VNbC (I-4m2) by PET-MAD-S 1.6 (machine-learned potential) -> formation energy -0.43 eV/atom
antifluorite Rb2Te (Fm-3m) by LDA -> formation energy -1.03 eV/atom